- zinc-blende GaP (F-43m, No. 216), H hopping between interstitial positions, path: the lowest for long-range travel, charge +1: DFT (r2SCAN) (remark: it may have changed its form; not checked against measurements) E_m at -2% biaxial (001) in-plane strain, most favourable orientation 0.642 eV
- rock-salt TaC, B hopping between interstitial positions, path: the lowest for long-range travel: DFT-PBEsol (remark: a rival form or path lies close; it may have changed its form; not checked against measurements) E_m at -2% biaxial (001) in-plane strain, most favourable orientation 1.570 eV